formula & space group & method & result \\
\hline
tetragonal CuNi$_{4}$O$_{5}$ & I4/m & PBE & crystallographic density D$_{x}$ 6.70 g/cc; cohesive energy of the solid 4.34 eV per atom \\
tetragonal CrPt$_{2}$Zn$_{2}$ & I4mm & PBE & crystallographic density D$_{x}$ 13.08 g/cc; cohesive energy of the solid 3.84 eV per atom; density of states at the Fermi level 0.36 per eV per atom \\